Calculated properties

[optB88-vdW//r2SCAN+rVV10] hydroxylated monoclinic ZrO2(-111), with 4.5 bridging OH per nm², reaction [C6H5N]H* + Hf(NMe2)4 → [C6H5N]Hf(NMe2)3* + HNMe2 (Hf(NMe2)4 = tetrakis(dimethylamido)hafnium) at a full inhibitor layer of aniline (bound by aniline + OH* → C6H6N* + H2O; 2.3 per nm²), less one molecule per cell,, 1.33 nm² cell (remark: not checked against measurements; the top may be a constrained point on the way into the layer): transition-state energy relative to the separated reactants = -1.09 eV